DFT results

[r2SCAN meta-GGA] amorphous InGaZnO4 of low density (5.53 g/cm³), O atom (bonded to 2 In and 2 Zn; 3.85 Å from the defect) at an O vacancy (charge 0; the missing O was bonded to 3 In and 1 Ga; nearest metals In at 2.2 Å, Ga at 2.2 Å, In at 2.4 Å, In at 2.8 Å and In at 3.0 Å) (remark: not checked against measurements; a learned potential made the glass; with the core hole its sign may differ): initial-state O 1s core-level shift (CLS) from the mean O binding energy in the defect-free film = -0.14 eV, O 1s binding energy shift without final-state effects, relative to the same atom in the absence of the defect = 0.33 eV
[transition-state theory on HSE06-D3(BJ)//r²SCAN+rVV10] amorphous SiO2 surface with an OH density of 4.1 nm⁻², bis(2,4-dimethylpentadienyl)ruthenium adsorbed on a full inhibitor layer of (dimethylamino)trimethylsilane (bound by SiMe3(NMe2) + H* → SiC3H9* + C2H7N; 2.8 per nm²), in-plane cell area 1.45 nm², pressure of the gas 10 Pa (remark: not checked against measurements; one patch of a glass that a learned potential made; the slab has a lower form; with estimated vibrations): lg θeq for molecular adsorption at 250 °C, with no reactions considered = -9.7
[harmonic transition-state theory on optB88-vdW//rev-vdW-DF2] CH2CHCHCH* + O* → CHCHCHCH* + OH* on Ru(0001) (remark: the same calculation in rev-vdW-DF2 missed its lab check on barriers): log10 k_fwd (s⁻¹ per site, unit coverages) at 200 °C = -3.4, log10 k_fwd (s⁻¹ per site, unit coverages) at 300 °C = -0.6, log10 k_fwd (s⁻¹ per site, unit coverages) at 400 °C = 1.4, common logarithm of the rate constant of the back reaction in s⁻¹ per site, at 300 °C and unit coverages = 2.4